Computed values

## MnAl3 (space group I4/mmm)
r2SCAN results
surface energy γ of the lowest-energy face in its most stable termination: 0.92 J m⁻²
work function Φ for the most stable facet and termination: 4.26 eV

## Ag3PO4 (space group P-43n)
r2SCAN results
clamped-ion permittivity ε∞ computed with the r2SCAN functional: 4.05

## wolframite-type magnesium molybdate, interstitial nickel
r2SCAN, against HSE06's band edges results
donor energy level below the bottom of the conduction band: 0.31 eV
acceptor level above the VBM: 3.75 eV
deepest defect level measured from the nearest band edge: 1.33 eV

## Mo7HfBa24O48 (space group P1, triclinic)
r2SCAN results
formation energy per atom: -2.81 eV/atom

## CrAl24Ga7N32 (110) surface (space group Cm, monoclinic)
r2SCAN results
surface energy σ: 2.24 J m⁻²

## IrGa15Bi8P8 (space group C2)
r2SCAN+rVV10 results
calculated Eg: 0.00 eV

## BiAl5Ca5 (space group P-6m2, hexagonal)
HSE06 with spin-orbit coupling results
calculated Eg: 0.00 eV

## Al8Fe4Y (110) surface (space group I4/mmm, tetragonal)
r2SCAN results
remark: on the Fe side of (110)
kinetic barrier to dissociative adsorption of H2O gas with the r2SCAN meta-GGA: 0.00 eV